First-principles data

- WNb6Pd [I4/mmm]: DFT (r2SCAN) density of states N(E) averaged over approximately EF ± 0.2 eV 0.726 states/eV per atom
- BaSrPdSi [R3m]: optB86b-vdW density of states N(E) averaged over approximately EF ± 0.2 eV 0.687 states/eV per atom
- AlRh2NiC [P4/mmm]: DFT (r2SCAN) density of states N(E) averaged over approximately EF ± 0.2 eV 0.643 states/eV per atom
- TiGa2Al [I-4m2], on the lattice of ZrGa2Al: PBEsol+SOC density of states N(E) averaged over approximately EF ± 0.2 eV 0.400 states/eV per atom, mean carrier speed at the Fermi energy 5.225 10⁵ m/s
- Sc2C (discandium carbide) [P-3m1], ε_biax = +0.5% in the (0001) plane: DFT (LDA) density of states N(E) averaged over approximately EF ± 0.2 eV 0.976 states/eV per atom, mean carrier speed at the Fermi energy 2.030 10⁵ m/s
- BeAu2 [I4/mmm]: SCAN+rVV10 density of states N(E) averaged over approximately EF ± 0.2 eV 0.242 states/eV per atom, mean carrier speed at the Fermi energy 11.45 10⁵ m/s, unscreened plasma energy averaged over polarisation directions 8.837 eV, Drude ħω_p (ab-plane component) 8.738 eV, free-carrier plasma energy in the c direction 9.031 eV, mean ρ0 × λ over crystal directions 8.363 10⁻¹⁶ Ω m²
- Sc3AgGa2 [P4/mmm]: r2SCAN+D3(BJ) density of states N(E) averaged over approximately EF ± 0.2 eV 0.676 states/eV per atom
- LaTiPd2 [P4/mmm], on the lattice of LaScPd2: DFT (r2SCAN) density of states N(E) averaged over approximately EF ± 0.2 eV 1.083 states/eV per atom, unscreened plasma energy averaged over polarisation directions 4.435 eV, Drude ħω_p (ab-plane component) 4.872 eV, free-carrier plasma energy in the c direction 3.396 eV, mean ρ0 × λ over crystal directions 10.60 10⁻¹⁶ Ω m², bulk resistivity × MFP, basal plane 9.238 10⁻¹⁶ Ω m²
- LaGe2 (lanthanum digermanide) [I41/amd], cell parameters taken from LaSi2: DFT (LDA) density of states N(E) averaged over approximately EF ± 0.2 eV 0.415 states/eV per atom
- BaIr [R-3m], at 2 gigapascals: r2SCAN+SOC density of states N(E) averaged over approximately EF ± 0.2 eV 1.161 states/eV per atom, maximum site-projected spin moment 0.448 μ_B, largest single-atom μ_orb (magnitude) 0.107 μ_B
- Ni2AuGa [Cmmm]: hybrid DFT (HSE06) density of states N(E) averaged over approximately EF ± 0.2 eV 0.346 states/eV per atom, mean carrier speed at the Fermi energy 6.314 10⁵ m/s, GH 53.63 GPa, modulus of elasticity (Hill average) 145.8 GPa, Poisson's ratio (Hill) 0.359, polycrystalline longitudinal sound velocity 4.482 km/s
- Be2ZnAs2 [P3m1]: DFT (PBEsol) density of states N(E) averaged over approximately EF ± 0.2 eV 0.156 states/eV per atom
- CrTiWN3 [P3m1]: r2SCAN+rVV10 density of states N(E) averaged over approximately EF ± 0.2 eV 0.398 states/eV per atom
- PdNiIn2 [P4/mmm]: HISS density of states N(E) averaged over approximately EF ± 0.2 eV 0.272 states/eV per atom, mean carrier speed at the Fermi energy 10.96 10⁵ m/s
- Sr2IrRuFe2Si4 [C222]: DFT (PBEsol) density of states N(E) averaged over approximately EF ± 0.2 eV 0.651 states/eV per atom, DOS spin polarization near EF -7.93 %, maximum site-projected spin moment 0.254 μ_B
- TaMoIr2 [I-4m2], cell parameters taken from TaFeIr2: rev-vdW-DF2 density of states N(E) averaged over approximately EF ± 0.2 eV 0.810 states/eV per atom, mean carrier speed at the Fermi energy 4.585 10⁵ m/s
- TiRh2 [Cmmm], +1% biaxial strain in the (001) plane: HISS density of states N(E) averaged over approximately EF ± 0.2 eV 0.427 states/eV per atom, strain energy Es 2.992 meV/atom, average in-plane stress (σxx + σyy)/2 (tensile > 0) 3.455 GPa
- Zr4Mo [I4/m], cell parameters taken from Ti4Mo: r2SCAN+rVV10 density of states N(E) averaged over approximately EF ± 0.2 eV 1.004 states/eV per atom
- W2Co3Al [Cmmm]: DFT (LDA) density of states N(E) averaged over approximately EF ± 0.2 eV 0.748 states/eV per atom
- Sr4ZnAu [P4/mmm]: DFT (PBEsol) density of states N(E) averaged over approximately EF ± 0.2 eV 1.326 states/eV per atom, GH 4.16 GPa, modulus of elasticity (Hill average) 11.75 GPa, stiffness matrix element C11 29.73 GPa, stiffness matrix element C12 26.49 GPa, stiffness matrix element C13 11.54 GPa
- NbTaWMo [Cmm2]: SG4 density of states N(E) averaged over approximately EF ± 0.2 eV 0.686 states/eV per atom, mean carrier speed at the Fermi energy 5.871 10⁵ m/s, unscreened plasma energy averaged over polarisation directions 7.395 eV, mean ρ0 × λ over crystal directions 7.159 10⁻¹⁶ Ω m²
- Ca3GaO [Pm-3m], ε_biax = +1.6% in the (001) plane: DFT (LDA) density of states N(E) averaged over approximately EF ± 0.2 eV 0.753 states/eV per atom
- NbWMoC3 [Cm]: hybrid DFT (HSE06) density of states N(E) averaged over approximately EF ± 0.2 eV 0.413 states/eV per atom
- Gd2ScInO [P4/mmm]: PBEsol+U (remark: not the ground state) density of states N(E) averaged over approximately EF ± 0.2 eV 0.592 states/eV per atom, DOS spin polarization near EF 5.51 %, maximum site-projected spin moment 6.987 μ_B
- SrYPtGa [Amm2]: DFT (r2SCAN) density of states N(E) averaged over approximately EF ± 0.2 eV 0.662 states/eV per atom, mean carrier speed at the Fermi energy 3.429 10⁵ m/s, unscreened plasma energy averaged over polarisation directions 3.068 eV, mean ρ0 × λ over crystal directions 21.86 10⁻¹⁶ Ω m²
- Au7Pt [Fm-3m]: HSEsol density of states N(E) averaged over approximately EF ± 0.2 eV 0.218 states/eV per atom
- ScTe [P4/nmm]: r2SCAN+SOC density of states N(E) averaged over approximately EF ± 0.2 eV 0.609 states/eV per atom, mean carrier speed at the Fermi energy 3.865 10⁵ m/s
- Ca2MgSnN [P4/mmm]: DFT (PBEsol) (remark: doubtful) density of states N(E) averaged over approximately EF ± 0.2 eV 0.458 states/eV per atom
- Sc2ZrNbGe2 [P-4m2]: MVS density of states N(E) averaged over approximately EF ± 0.2 eV 0.699 states/eV per atom
- CaMgGe2Al [I-4m2]: r2SCAN+D3(BJ) density of states N(E) averaged over approximately EF ± 0.2 eV 0.309 states/eV per atom
- Ti4MoCo3 [P4/mmm]: PBEsol+SOC density of states N(E) averaged over approximately EF ± 0.2 eV 0.953 states/eV per atom
- AgBrCl [P21/m], -1% strain applied along the [010] axis: r2SCAN+D4 density of states N(E) averaged over approximately EF ± 0.2 eV 0.723 states/eV per atom